Simulation summary

Task: estimate the transition-state theory on r2SCAN+rVV10 (no better than guessing on published processes) result for the initial uptake of MoCl5 after the inhibitor trichloro(propyl)silane (100 Pa; a full layer wherever it stays) on bare Mo(110) vs. a-SiO2 (4.1 OH/nm²) (precursor pressure of 10 Pa) (remark: this method missed its lab check on sticking probabilities; first steps on ideal surfaces, not a film's selectivity; one patch of a glass that a learned potential made; the slab has a lower form; this approach missed its lab check on selectivity; uptake on Mo(110) is rough; uptake on SiO2 may be too low).
Answer: log10 of the uptake rate on Mo(110) over that on SiO2 (250 °C) 1.0